{"compound": "Y₂TaNbO₈", "space_group": "P2", "system": "+3% uniaxial strain along [010]", "method": "DFT (PBE)", "longest distance from Nb to its first shell of neighbours [Å]": 1.994, "mean transverse strain [%]": -0.564}
{"compound": "Nb₂MoReS₈", "space_group": "Pmm2", "system": "+1.6% uniaxial strain along [100]", "method": "PBE+D3(BJ)", "longest distance from Nb to its first shell of neighbours [Å]": 2.459, "mean transverse strain [%]": -0.273}
{"compound": "Pb3HfNb2O9", "space_group": "Cmmm", "system": "+1% uniaxial strain along [010]", "method": "DFT (PBE)", "longest distance from Nb to its first shell of neighbours [Å]": 2.059, "mean transverse strain [%]": -0.351}
{"compound": "Nb₃WO₈", "space_group": "P2/m", "system": "-2% biaxial strain in the (001) plane", "method": "DFT (r2SCAN)", "longest distance from Nb to its first shell of neighbours [Å]": 2.077, "strain normal to the (001) plane [%]": 2.172}
{"compound": "NbWMo₂S₈", "space_group": "Pmm2", "system": "-1% uniaxial strain along [100]", "method": "PBE+D3(BJ)", "longest distance from Nb to its first shell of neighbours [Å]": 2.453, "mean transverse strain [%]": 0.165}
{"compound": "TiW₂NbC₄", "space_group": "Pmm2", "system": "at 10 GPa", "method": "DFT (r2SCAN)", "longest distance from Nb to its first shell of neighbours [Å]": 2.247, "change in volume [%]": -3.062}
{"compound": "ZrNbNi₂", "space_group": "Pm", "system": "-2.4% uniaxial strain along [010]", "method": "DFT (r2SCAN)", "longest distance from Nb to its first shell of neighbours [Å]": 2.802, "mean transverse strain [%]": 1.046}
{"compound": "ordered Ta₀.₅Nb₀.₅N", "space_group": "Imm2", "method": "DFT (PBEsol)", "longest distance from Nb to its first shell of neighbours [Å]": 2.219}
{"compound": "HfTiNb₂N₄", "space_group": "Pmm2", "system": "-0.75% biaxial strain in the (001) plane", "method": "DFT (PBEsol)", "longest distance from Nb to its first shell of neighbours [Å]": 2.260, "strain normal to the (001) plane [%]": 0.597}
{"compound": "ordered Ta₀.₅Nb₀.₅P", "space_group": "Imm2", "system": "+1% biaxial strain in the (010) plane", "method": "DFT-LDA", "longest distance from Nb to its first shell of neighbours [Å]": 2.519, "strain normal to the (010) plane [%]": -0.862}
{"compound": "TaNbMoP₃", "space_group": "Amm2", "system": "+2% uniaxial strain along [100]", "method": "DFT (r2SCAN)", "longest distance from Nb to its first shell of neighbours [Å]": 2.545, "mean transverse strain [%]": -0.723}
{"compound": "NbWRu₂O₈", "space_group": "P2/m", "system": "-0.8% biaxial strain in the (100) plane", "method": "DFT (PBE)", "longest distance from Nb to its first shell of neighbours [Å]": 2.012, "strain normal to the (100) plane [%]": 1.101}